Computed values

| Formula | Space group | System | Method | Magnetic moment [μB/atom] |
|---|---|---|---|---|
| rhombohedral FeRuBi₂O₆ | R3, No. 146 | (0001) in-plane biaxial strain of +0.8% | PBE | 0.38 |